First-principles data

When tricalcium tungstate in R3̄ is calculated with PBEsol, the conduction-band effective mass is 1.54 m_0.
When germanium tetrabromide in P4̄3m (+1.5% equibiaxial strain in (001)) is calculated with LAK (remark: doubtful), the conduction-band effective mass is 0.53 m_0.
When B₂NP in P6̄m2 is calculated with GFN1-xTB (tight binding) (remark: doubtful), the conduction-band effective mass is 0.20 m_0.
We ran PBE on SiO2 in P6422 (-2.4% biaxial strain in the (11-20) plane) and found that its conduction-band effective mass is 0.76 m_0. In the lab, SiO2 (amorphous) shows an electron mass of 0.5 m_e (film, tunnelling effective mass, thermally grown thin oxide, Fowler-Nordheim tunnelling).
We ran GLLB-SC on Zr₃TiS₄Se₄ in P3m1 and found that its conduction-band effective mass is 0.76 m_0.
When yttrium scandium indium nitride (YSc₄InN₆) in Cm is calculated with PBEsol, the conduction-band effective mass is 0.26 m_0.
When GeSi₃ in P2/m (under uniaxial strain of +1% in the [100] direction) is calculated with GLLB-SC (remark: doubtful), the conduction-band effective mass is 0.25 m_0.
We ran TPSS on GaAl₂PAs₂ in I4̄m2 (P = 2 GPa) and found that its conduction-band effective mass is 0.33 m_0.
We ran GFN1-xTB (tight binding) on GeSi13 in R3m and found that its conduction-band effective mass is 0.36 m_0.
When hafnium titanate in Pmc2₁ is calculated with GLLB-SC, the conduction-band effective mass is 1.86 m_0.
We ran PBE on PbCdSSe in Pmm2 (remark: doubtful) and found that its conduction-band effective mass is 0.45 m_0.
We ran PBE on BaPbAsBr in Pmm2 (remark: doubtful: the gap is so narrow that the bands may be inverted) and found that its conduction-band effective mass is 0.68 m_0.
We ran r2SCAN on CdZn3O4 in Amm2 and found that its conduction-band effective mass is 0.12 m_0.
When calcium magnesium cadmium chloride (CaMgCd₂Cl₈) in P2/m is calculated with r2SCAN+D3(BJ), the conduction-band effective mass is 0.48 m_0.
When Sn3TiS4Se4 in P3m1 is calculated with GLLB-SC, the conduction-band effective mass is 0.80 m_0.
We ran GLLB-SC on GaAlInB₅N₈ in Pm and found that its conduction-band effective mass is 0.67 m_0.
When yttrium scandium indium nitride (YScInN₃) in P3m1 is calculated with LDA, the conduction-band effective mass is 0.47 m_0.
When CuPt-ordered Ga₂PAs (biaxially strained by +2.25% in the (0001) plane, cell otherwise fixed) is calculated with PBE, the conduction-band effective mass is 0.03 m_0.
When In₄SeS₃ in P1 (-0.75% equibiaxial strain in (001)) is calculated with PBEsol+D3, the conduction-band effective mass is 0.28 m_0.
When PbTe in P63/mmc is calculated with GLLB-SC, the conduction-band effective mass is 0.19 m_0. Experimentally, PbTe (halite, Fm-3m) has an electron mass of 0.21 m_e (density-of-states).
We ran PBEsol on CsAuBr₂Cl in Cm (+2% equibiaxial strain in (100)) (remark: doubtful) and found that its conduction-band effective mass is 0.18 m_0.
When magnesium zinc oxide (Mg₇ZnO₈) in Cmmm (under uniaxial strain of -1.5% in the [100] direction) is calculated with PBE, the conduction-band effective mass is 0.35 m_0.
We ran GLLB-SC on BeBrCl in Pbam and found that its conduction-band effective mass is 0.62 m_0.
We ran LDA on orthorhombic MgSiN2 in Pna21 (+4.5% shear strain between [010] and [001]) and found that its conduction-band effective mass is 0.38 m_0.
We ran PBEsol on indium aluminum oxide (InAlO₃) in R32 (under uniaxial strain of +0.75% in the [11̄00] direction) and found that its conduction-band effective mass is 0.26 m_0.
We ran PBE+D4 on MgCd2ZnO4 in Pm and found that its conduction-band effective mass is 0.14 m_0.
We ran PBE on Ga3AlP4 in R3m (+1.2% biaxial strain in the (0001) plane) and found that its conduction-band effective mass is 0.20 m_0.
We ran PBE on lead strontium titanium oxide (PbSrTi₂O₆) in P4/mmm (remark: doubtful) and found that its conduction-band effective mass is 0.65 m_0.
When sodium scandium tin oxide (NaScSn₂O₆) in I4̄2m is calculated with PBE, the conduction-band effective mass is 0.32 m_0.
When MgZnO2 in P3m1 (+2% biaxial strain in the (0001) plane) is calculated with PBEsol, the conduction-band effective mass is 0.26 m_0.
When 3C-silicon carbide (+1.5% equibiaxial strain in (001)) is calculated with PBEsol+D3, the conduction-band effective mass is 0.30 m_0. As measured, unstrained SiC (3C, F-43m) has an electron mass of 0.32 m_e (conductivity).
When BaPbSr2Hf4O12 in I4/mmm is calculated with PBEsol, the conduction-band effective mass is 0.75 m_0.